DFT results

With r2SCAN+rVV10, we obtain for C₂₄H₃₆F₃NO₂ (P1) a bulk modulus B of 11 GPa.
With r2SCAN, we obtain for Y₃Mg₃CuSi₂ (P-62m) a bulk modulus B of 74 GPa.
With r2SCAN, we obtain for Pd₈Bi₂P (Immm) a bulk modulus B of 135 GPa.
With r2SCAN, we obtain for CaZrIr2 (P4/mmm) a bulk modulus B of 129 GPa.